First-principles data

At the PET-OMat-S (machine-learned potential) level, Ba3RuPd4Au4 [P2] shows an elastic Debye temperature θ_D of 196.7 K.
According to MACE-MPA-0 (machine-learned potential), Pd₂Ni₃ [Pm] has an elastic Debye temperature θ_D of 351.1 K.
According to GGA-PBEsol, Ca3RhSn3 [C2/m] has an elastic Debye temperature θ_D of 246.3 K.
At the LDA level, ZnPbSe₂ [P4/mmm] shows an elastic Debye temperature θ_D of 222.2 K and an energy of mixing ΔE_mix (reference states: PbSe and ZnSe, both in space group Fm-3m) of 152.0 meV per atom.